Simulation summary

Crystal  Space group  Case  Method  Remark  Result
BaMn$_{3}$O$_{6}$  C2/m, no. 12  $\mathrm{N_{O}}$ (site 6 of 7), substituted fraction x = 1/24  DFT-HSE06  not the ground state; doubtful: the cell isn't fully relaxed  density of states within about 0.4 eV of the Fermi level 0.004 states/eV per atom; net spin moment of the cell 43 μB; largest spin moment on one atom 3.487 μB
CdNiF$_{4}$  Cmmm, no. 65  (010) surface plane, slab thickness = 10.4 Å  N12-SX  -  electron affinity 4.40 eV
In4Al3As6Sb  Cm  Pb substituting for In (site 1 of 4), 1 in 12  SevenNet-0 (machine-learned potential)  -  substitution energy 0.75 eV
Mg$_{5}$Rh$_{6}$Bi  -  (010)-oriented film, slab thickness ca. 13 Å, Miller indices {110} in the underlying cubic lattice, Cd substitution at the outermost Mg positions  DFT-HSE06  doubtful  density of states within about 0.2 eV of the Fermi level 0.317 states/eV per atom
Sc$_{2}$InN$_{3}$  Cmcm, no. 63  (001) surface plane, slab thickness = 4.5 Å  DFT-PBEsol  -  electron affinity 2.64 eV
Nowotny–Juza LiMgAs  -  -  PET-OMAD-S (machine-learned potential)  -  shear modulus (Hill average) 33.93 GPa; Young's modulus (Hill average) 83.42 GPa; elastic constant C11 93.86 GPa; elastic constant C12 30.13 GPa; elastic constant C44 35.38 GPa; Poisson's ratio (Hill average) 0.229
CaAu2  Imma  neutral H interstitial, 24-atom cell  DFT-HSE06  -  density of states within about 0.4 eV of the Fermi level 0.275 states/eV per atom
NiSi  -  (001) film, about 11 Å thick, with Pt for the outermost Ni  DFT-PBEsol  -  mean distance to the nearest neighbour 2.279 Å; height between the outermost atoms 10.22 Å; distance from a replaced site to the nearest atom of the rest of the film 2.386 Å
TaNb$_{2}$Al  P4/mmm, no. 123  (110) surface plane, slab thickness = 11.9 Å  DFT-r2SCAN  -  mean distance to the nearest neighbour 2.782 Å; distance between the film's outermost nuclei 10.12 Å; shortest distance between two atoms 2.724 Å
Ta$_{2}$Cr$_{2}$O$_{11}$  R-3m, no. 166  -  TM  doubtful  electron effective mass 1.04 m_e
WSi$_{2}$C$_{3}$  P3m1, no. 156  neutral $\mathrm{V_{C}}$ (next to 3 Si and 1 W), calculated in a cell of 24 atoms  DFT-r2SCAN  -  density of states within about 0.4 eV of the Fermi level 0.346 states/eV per atom
Cs$_{2}$TlSb  P2$_{1}$/m, no. 11  -  DFT (LDA)  -  calculated widest gap near the Fermi level 0.295 eV; calculated gap between filled and empty levels 0.295 eV
CaPtAs  P-6m2, no. 187  $\mathrm{Sr_{Ca}}$, x_Sr = 25%  WC  -  density of states within about 0.4 eV of the Fermi level 0.472 states/eV per atom
Mg$_{3}$ZnGe$_{2}$O$_{8}$  R-3m, no. 166  -  DFT-PBEsol  -  shear modulus (Hill average) 92.84 GPa; Young's modulus (Hill average) 236.8 GPa; highest zone-centre vibration of the computed cell 740.1 cm⁻¹; energy of mixing from Mg2GeO4 and Zn2GeO4 in the Fd-3m structure -4.124 meV/atom; Poisson's ratio (Hill average) 0.275; longitudinal speed of sound in a polycrystal 7.888 km/s
beta-Mn-type Mo$_{3}$Al$_{2}$C  -  (001) surface plane, slab thickness = 6.8 Å  DFT-HSE06  -  density of states within about 0.2 eV of the Fermi level 0.455 states/eV per atom
KYTe$_{2}$  R-3m, no. 166  (10-10) surface plane, slab thickness = 5.1 Å  DFT (LDA)  -  electron affinity 3.52 eV
Cd$_{2}$Zn$_{3}$S$_{2}$Se$_{3}$  Imm2, no. 44  $\mathrm{Ga_{Zn}}$ (next to 2 S and 2 Se), substituted fraction x = 1/9  DFT-HSE06  -  calculated widest gap near the Fermi level 1.684 eV; calculated gap between filled and empty levels 0.000 eV
NbVMo$_{2}$B$_{4}$  Amm2, no. 38  (010) surface plane, slab thickness = 7.9 Å  DFT-r2SCAN  -  work function 4.23 eV
Mg$_{14}$ZrAl  Amm2, no. 38  $\mathrm{Cd_{Mg}}$ (site 7 of 7), x_Cd = 7.14%  DFT (LDA)  -  density of states within about 0.4 eV of the Fermi level 0.470 states/eV per atom
LaPd$_{2}$Sn$_{2}$  C2/m, no. 12  (010) surface plane, slab thickness = 10.2 Å  DFT-PBEsol  -  surface energy 1.30 J/m2
NaH$_{2}$I  P2$_{1}$/m, no. 11  -  HSE06+D3(BJ)  -  calculated widest gap near the Fermi level 5.648 eV; calculated gap between filled and empty levels 5.648 eV
Ag$_{2}$GaAl$_{4}$  R-3m, no. 166  (11-20) surface plane, slab thickness = 6.0 Å  DFT (LDA)  -  work function 4.46 eV
Zr3NbN4  R-3m  (11-20) surface, 4.8 Å film  optB88-vdW  -  density of states within about 0.2 eV of the Fermi level 0.673 states/eV per atom
LaRhGa  -  (10-10)-oriented film, ≈12-Å-thick layer, indices in the ordered crystal's lattice basis  rev-vdW-DF2  -  density of states within about 0.2 eV of the Fermi level 0.758 states/eV per atom